Formula & Symmetry & System & Method & Remark & Result & expt. \\
\hline
B-site Be substitutional in a freestanding hexagonal BN sheet & - & - & r²SCAN+rVV10 + spin-orbit coupling & depends on the cell's size; such values missed their lab check & transition level above valence band (+1/0) -0.45 eV; transition level relative to the vacuum level (+1/0) -6.49 eV & - \\
α-As₂Te₃ & C2/m, No. 12 & Hᵢ & DD-RSH-CAM & a lower state may be missing; spin-orbit coupling matters here, and is left out; this method missed its lab check & transition level above valence band (+1/-1) 0.33 eV; transition level below conduction band (+1/-1) 0.27 eV & - \\
bixbyite Y₂O₃ & - & Agᵢ & r²SCAN with HSE06 band edges & a lower state may be missing; less sure for a partly filled d or f shell; the carriers may be the host's own; the host's gap may be too narrow & transition level above valence band (+2/+1) 1.03 eV; transition level below conduction band (+2/+1) 4.62 eV & - \\
diamond cubic Si & Fd-3m & Pt on Si's site next to interstitial H, net spin 1 μB at charge 0 and 0 μB at charge -1 & HISS & the spin is unsure; this method missed its lab check & transition level above valence band (0/-1) 0.85 eV; transition level below conduction band (0/-1) 0.57 eV & - \\
Re_W with adjacent adsorbed H in monolayer 2H-WSe₂ without substrate & - & - & HSE & the same atoms are lower as another defect; such values missed their lab check & transition level above valence band (+2/+1) -0.12 eV; transition level below conduction band (+2/+1) 2.20 eV; transition level relative to the vacuum level (+2/+1) -5.59 eV; transition level above valence band (+1/0) 0.39 eV; transition level below conduction band (+1/0) 1.68 eV; transition level relative to the vacuum level (+1/0) -5.08 eV & - \\
ferroelectric orthorhombic HfO₂ & - & Au_{Hf} & r²SCAN with HSE06 band edges & spin-orbit coupling matters here, and is left out; less sure for a partly filled d or f shell; the host's gap may be too narrow & transition level above valence band (-2/-3) 3.46 eV; transition level below conduction band (-2/-3) 2.63 eV & - \\
wurtzite CdS & - & Li_{Cd} & r²SCAN+rVV10 with HSE06 band edges & this method missed its lab check & transition level above valence band (+1/-1) 0.23 eV; transition level below conduction band (+1/-1) 2.00 eV & - \\
interstitial O in amorphous In-Zn-O with an In/Zn atomic ratio of 1/1 & - & at a site where it rests at charge 0 as a peroxide ion, with O bonded to Zn at 1.94 Å, In at 2.22 Å, Zn at 2.38 Å, and O bonded to Zn at 1.95 Å, In at 2.28 Å, Zn at 2.47 Å & HSE & a learned potential made the glass; not checked against measurements, and a related check on crystals missed; one site in one model & transition level above valence band (0/-2) 1.49 eV & - \\
N on O's site in amorphous InGaZnO4 of low density (4.75 g/cm³) & - & at an O site originally bonded to Ga at 1.88 Å, Zn at 2.01 Å, In at 2.26 Å, In at 2.45 Å & r²SCAN & a learned potential made the glass; not checked against measurements, and a related check on crystals missed; one site in one model & transition level above valence band (+1/-1) 0.80 eV & - \\
interstitial In impurity in hydrogenated silicon carbonitride dielectric (amorphous SiCN:H, [H] = 39 at.%) & - & mean over cells' lowest sites & PBEsol on r²SCAN geometries & not checked against measurements; the glass is a bond-switching model & transition level above valence band (+1/0) 2.23 eV & - \\
cubic diamond (C) & - & Li_{C} & G0W0@r²SCAN + r²SCAN relaxation energies & an unsure finite-size correction; the host's gap may be too narrow; not converged with the cell's size; not checked against measurements & transition level above valence band (-2/-3) 4.73 eV & - \\
α-TeO₂ & - & Al_{Te} & DD-RSH-CAM & the host's gap may be too wide & transition level above valence band (-1/-3) 3.54 eV; transition level below conduction band (-1/-3) 1.39 eV & - \\
MgO & Fm-3m & Pd on Mg's site & r²SCAN with HSE06 band edges & less sure for a partly filled d or f shell; the host's gap may be too narrow & transition level above valence band (-1/-2) 5.96 eV; transition level below conduction band (-1/-2) 0.58 eV & - \\
InP & - & Asᵢ & G0W0@r²SCAN + r²SCAN+rVV10 relaxation energies & a lower state may be missing; the guest may have taken a host atom's site; not converged with the cell's size; not checked against measurements & transition level above valence band (+1/0) 0.87 eV & - \\
monoclinic ZrO₂ & P2₁/c, No. 14 & B_{O}, on the 4e site with 3 Zr + 1 O neighbours at a mean 2.21 Å & G0W0@r²SCAN + r²SCAN relaxation energies & a charge may not be stable; the host's gap may be too narrow; not converged with the cell's size; not checked against measurements & transition level above valence band (0/-1) 4.39 eV & - \\
3C-SiC & F-43m & Be on Si's site, in its lowest form at each charge & r²SCAN & the spin is unsure; not checked against measurements & transition level above valence band (0/-1) 0.24 eV; pressure coefficient of the transition level's height above the valence band (0/-1) 2 meV/GPa; pressure coefficient of the transition level's depth below the conduction band (0/-1) -5 meV/GPa & SiC (6H, P63mc): defect level above the valence band 320 meV (for Be, 280 to 420 K, acceptor, photoluminescence) \\